[DFT-LDA] Sn₈AuPd(010) slab (#21), 5.8 Å thick film: WF = 4.17 eV
[PBE+D3(BJ)] W₂NbS₅Se (#8), isolated sheet, 1L: ⟨dNN⟩ = 2.429 Å, geometric thickness (center to center of the outermost atoms) = 3.322 Å, length of lattice vector a = 3.242 Å, length of lattice vector b = 16.84 Å
[PET-MAD-S 1.6 (machine-learned potential)] InSc₂YN₄ (#119), Si substituting for In (Si_In), site fraction 1/4: substitution energy = -0.41 eV
[GGA-PBEsol] NbTiCN (#160): DOS near EF (about ±0.2 eV) = 0.337 states/eV per atom
[GGA-PBEsol] SnSi₂ (#156) (remark: doubtful: the gap is so narrow that the bands may be crossed or inverted): calculated Eg = 0.06 eV
[r²SCAN] InAlPO₅ (#1): average distance between Al and its 5 nearest neighbours = 1.949 Å
[PBE+D3(BJ)] ordered Sn₀.₅Si₀.₂₅Ge₀.₂₅O₂ (#44): cell volume per atom = 10.7 Å3/atom
[r2SCAN+D3(BJ)] ordered W₀.₅Mo₀.₅S₁.₂₅Se₀.₇₅ (#156): calculated largest eigenvalue gap in the neighborhood of the Fermi level = 0.593 eV, calculated energy separation between the highest filled and lowest empty states = 0.593 eV